Calculated properties

formula; symmetry; theory; magnetic moment [μB per atom]
ScRu2Ga; Fm-3m; r2SCAN meta-GGA; 0.00
Rb3KBa2Cu2; P-3m1; r2SCAN meta-GGA; 0.00
Nb2BSe; P6_3/mmc; DFT (PBEsol); 0.00
Zn3CrN4; Pmn21; r2SCAN meta-GGA; 0.00